We ran r²SCAN+rVV10 on HfCl4 on the bare (110) surface of rutile GeO2 (associative (non-dissociative) adsorption at 0.93 nm⁻²) and found that its d_min(Cl_ads-Ge_surf) is 2.36 Å, its d_min(Hf_ads-O_surf) is 2.13 Å and its largest Hf-Cl bond length change, adsorbed minus free molecule is 0.326 Å.

When atomic Cl adsorbed on bare Ge(111), with adatoms and rest atoms (2×2) (coverage of 0.60 nm⁻²) is calculated with r²SCAN+rVV10 (remark: the gap nearly closes, so it's sensitive to the cell and method), the d_min(Cl_ads-Ge_surf) is 2.20 Å.